Simulation summary

| formula | case | functional | remark | result |
|---|---|---|---|---|
| the reaction CH3N(CH2)CH2CH2N(CH3)CH3* → CH3N(CH)CH2CH2N(CH3)CH3* + H* on Al-terminated Ni2Al3(10-11) | - | harmonic transition-state theory on rev-vdW-DF2 | this method missed its lab check on barriers; the barrier may be too low, as DFT didn't follow the whole path | base-10 logarithm of the forward reaction rate constant in s⁻¹ at 200 °C 2.6; base-10 logarithm of the forward reaction rate constant in s⁻¹ at 300 °C 4.6; base-10 logarithm of the forward reaction rate constant in s⁻¹ at 400 °C 6.1; log10 of the site-normalized backward rate constant in s⁻¹ at unit coverages, 300 °C 4.2 |
| the reaction SiF3CH3* → CH3* + SiF3* on Si-terminated Mo5Si3(110) | - | harmonic transition-state theory on optB88-vdW//rev-vdW-DF2 | the same calculation in rev-vdW-DF2 missed its lab check on barriers | base-10 logarithm of the forward reaction rate constant in s⁻¹ at 200 °C -8.8; base-10 logarithm of the forward reaction rate constant in s⁻¹ at 300 °C -5.4; base-10 logarithm of the forward reaction rate constant in s⁻¹ at 400 °C -2.9; log10 of the site-normalized backward rate constant in s⁻¹ at unit coverages, 300 °C -7.0; log₁₀ of the surface reaction probability per collision from the gas phase at 300 °C -17.6 |
| CH3OH* → CH3O* + H* on Rh(111) precovered with 11.9 O/nm² | A = 1.01 nm² | harmonic transition-state theory on RPBE//rev-vdW-DF2 | - | base-10 logarithm of the forward reaction rate constant in s⁻¹ at 200 °C -1.9; base-10 logarithm of the forward reaction rate constant in s⁻¹ at 300 °C 0.7; base-10 logarithm of the forward reaction rate constant in s⁻¹ at 400 °C 2.5; log10 of the site-normalized backward rate constant in s⁻¹ at unit coverages, 300 °C 10.9; log10(reaction probability per collision from the gas) at 300 °C, site blocking by the layer ignored -15.7 |
| CH3C(CH2)(CH3)NH2* dissociation to CH3C(CH)(CH3)NH2* + H* at the (110) surface of tungsten | - | harmonic transition-state theory on RPBE//rev-vdW-DF2 | - | base-10 logarithm of the forward reaction rate constant in s⁻¹ at 200 °C 8.0; base-10 logarithm of the forward reaction rate constant in s⁻¹ at 300 °C 8.9; base-10 logarithm of the forward reaction rate constant in s⁻¹ at 400 °C 9.6; log10 of the site-normalized backward rate constant in s⁻¹ at unit coverages, 300 °C 2.4 |
| SiH2Br2* dissociation to SiH2Br* + Br* at the (321) surface of molybdenum | - | harmonic transition-state theory on r2SCAN+rVV10//rev-vdW-DF2 | the same calculation in rev-vdW-DF2 missed its lab check on barriers; it probably has a faster way to split; the saddle is mainly another motion than the bond's breaking; further bonds break past the saddle | base-10 logarithm of the forward reaction rate constant in s⁻¹ at 200 °C 12.5; base-10 logarithm of the forward reaction rate constant in s⁻¹ at 300 °C 12.5; base-10 logarithm of the forward reaction rate constant in s⁻¹ at 400 °C 12.5; log10 of the site-normalized backward rate constant in s⁻¹ at unit coverages, 300 °C -19.3; log₁₀ of the surface reaction probability per collision from the gas phase at 300 °C 0.0 |
| bond scission in CH3C(CH2)N* to give CH3CN* and CH2* on Si-terminated CoSi2(111) with a pre-existing N adlayer of 5.4 atoms per nm² | A = 1.12 nm² | harmonic transition-state theory on RPBE//rev-vdW-DF2 | the surface itself rearranges; the layer has a lower arrangement that the search missed; the barrier may be too high, as the path starts above the reactants' lowest state; may include a further rebuilding of the surface; the layer is metastable | base-10 logarithm of the forward reaction rate constant in s⁻¹ at 200 °C -12.1; base-10 logarithm of the forward reaction rate constant in s⁻¹ at 300 °C -7.7; base-10 logarithm of the forward reaction rate constant in s⁻¹ at 400 °C -4.6 |
| surface Ni(CO)4 splitting into Ni(CO)3 and CO, all adsorbed, on Al/Ni-terminated NiAl(110) precovered with 5.3 CH3 per nm² | A = 0.94 nm² | harmonic transition-state theory on RPBE//rev-vdW-DF2 | may be too fast, as any rise to the separated fragments isn't counted; the reactant is unbound in this method, so this means little | base-10 logarithm of the forward reaction rate constant in s⁻¹ at 200 °C 9.2; base-10 logarithm of the forward reaction rate constant in s⁻¹ at 300 °C 9.7; base-10 logarithm of the forward reaction rate constant in s⁻¹ at 400 °C 10.1 |
| Al(N(CH3)2)(CH3O)* → Al(CH3O)* + N(CH3)2* on the Al-terminated D0_23-ZrAl3(110) surface | - | harmonic transition-state theory on optB88-vdW//rev-vdW-DF2 | the same calculation in rev-vdW-DF2 missed its lab check on barriers | base-10 logarithm of the forward reaction rate constant in s⁻¹ at 200 °C 4.6; base-10 logarithm of the forward reaction rate constant in s⁻¹ at 300 °C 6.2; base-10 logarithm of the forward reaction rate constant in s⁻¹ at 400 °C 7.3; log10 of the site-normalized backward rate constant in s⁻¹ at unit coverages, 300 °C 6.7 |
| cod dissociation from adsorbed Pt(CH3)(cod) on Pt(111) | cod: 1,5-cyclooctadiene | harmonic transition-state theory on rev-vdW-DF2 | this method missed its lab check on barriers | base-10 logarithm of the forward reaction rate constant in s⁻¹ at 200 °C 7.0; base-10 logarithm of the forward reaction rate constant in s⁻¹ at 300 °C 8.1; base-10 logarithm of the forward reaction rate constant in s⁻¹ at 400 °C 9.0; log10 of the site-normalized backward rate constant in s⁻¹ at unit coverages, 300 °C 7.7 |
| hydrogen transfer to the surface (SiHCl3* → SiCl3* + H*) on Si-terminated TaSi2(10-12) with an initial Si adatom density of 11.8 nm⁻² | A = 1.53 nm² | harmonic transition-state theory on rev-vdW-DF2 | this method missed its lab check on clean surfaces' barriers; may be too fast, as any rise to the separated fragments isn't counted | base-10 logarithm of the forward reaction rate constant in s⁻¹ at 200 °C 5.0; base-10 logarithm of the forward reaction rate constant in s⁻¹ at 300 °C 6.2; base-10 logarithm of the forward reaction rate constant in s⁻¹ at 400 °C 7.0; log₁₀ of the surface reaction probability per collision from the gas phase at 300 °C -5.7 |
| TiBr4* → TiBr3* + Br* on the Al-terminated Al3Ti(110) surface with 7.1 CH3/nm² preadsorbed | A = 1.4 nm² | harmonic transition-state theory on optB88-vdW//rev-vdW-DF2 | the same calculation in rev-vdW-DF2 missed its lab check on clean surfaces' barriers; an adsorbed state may be short-lived; the layer has a lower arrangement that the search missed; the search may have missed a lower arrangement of the layer; the layer is metastable; getting through the layer probably has a higher barrier; may be too fast, as any rise to the separated fragments isn't counted | base-10 logarithm of the forward reaction rate constant in s⁻¹ at 200 °C -3.8; base-10 logarithm of the forward reaction rate constant in s⁻¹ at 300 °C -1.1; base-10 logarithm of the forward reaction rate constant in s⁻¹ at 400 °C 0.8 |
| Ir(CH2CHCH2)2* dissociation to Ir(CH2CHCH2)(CH2CHCH)* + H* at the (100) surface of iridium | - | harmonic transition-state theory on optB88-vdW//rev-vdW-DF2 | the same calculation in rev-vdW-DF2 missed its lab check on barriers | base-10 logarithm of the forward reaction rate constant in s⁻¹ at 200 °C 9.1; base-10 logarithm of the forward reaction rate constant in s⁻¹ at 300 °C 9.7; base-10 logarithm of the forward reaction rate constant in s⁻¹ at 400 °C 10.2; log10 of the site-normalized backward rate constant in s⁻¹ at unit coverages, 300 °C 5.9 |
| H transfer to the surface (SiH2Cl2* → SiHCl2* + H*) on the Si-terminated (112) slab of tetragonal WSi2 with a preadsorbed F layer of 14.5 atoms nm⁻² | A = 1.24 nm² | harmonic transition-state theory on RPBE//rev-vdW-DF2 | the surface itself rearranges; the layer rearranges into a lower form than its reference; the layer has a lower arrangement that the search missed; counts from the reactant's rearranged layer; may include a further rebuilding of the surface; the reactant is unbound in this method, so this means little | base-10 logarithm of the forward reaction rate constant in s⁻¹ at 200 °C -8.7; base-10 logarithm of the forward reaction rate constant in s⁻¹ at 300 °C -5.1; base-10 logarithm of the forward reaction rate constant in s⁻¹ at 400 °C -2.5 |
| *RuF₅ → *RuF₄ + *F on NH*-precovered Ru(0001), 7.9 NH* nm⁻² | 1.02 nm² cell | harmonic transition-state theory on rev-vdW-DF2 | this method missed its lab check on clean surfaces' barriers; the layer rearranges into a higher form than its reference, and a lower one may exist; may be too fast, as any rise to the separated fragments isn't counted | base-10 logarithm of the forward reaction rate constant in s⁻¹ at 200 °C 7.3; base-10 logarithm of the forward reaction rate constant in s⁻¹ at 300 °C 8.4; base-10 logarithm of the forward reaction rate constant in s⁻¹ at 400 °C 9.2; log10(reaction probability per collision from the gas) at 300 °C, site blocking by the layer ignored 0.0 |
| Cp ligand loss, Al(CH3CH(CH2)CH3)2(C5H5)(ads) → Al(CH3CH(CH2)CH3)2(ads) + C5H5(ads), on the Al-terminated RuAl(100) surface | - | harmonic transition-state theory on r2SCAN+rVV10//rev-vdW-DF2 | the same calculation in rev-vdW-DF2 missed its lab check on barriers; an adsorbate's ring lies on the surface, and has nearly left its metal; no saddle, and the path may rise further | base-10 logarithm of the forward reaction rate constant in s⁻¹ at 200 °C 10.5; base-10 logarithm of the forward reaction rate constant in s⁻¹ at 300 °C 10.8; base-10 logarithm of the forward reaction rate constant in s⁻¹ at 400 °C 11.0 |
| the reaction SiH3Cl* → SiH2Cl* + H* on Si-terminated C54-TiSi2(111) precovered with 3.9 (Cp) per nm² | 1.82 nm² cell | harmonic transition-state theory on RPBE//rev-vdW-DF2 | the layer has a lower arrangement that the search missed; the barrier may be too high, as the path starts above the reactants' lowest state; the path may rise further; only an estimate, as no saddle converged; the reactant is unbound in this method, so this means little | base-10 logarithm of the forward reaction rate constant in s⁻¹ at 200 °C -0.3; base-10 logarithm of the forward reaction rate constant in s⁻¹ at 300 °C 1.7; base-10 logarithm of the forward reaction rate constant in s⁻¹ at 400 °C 3.0 |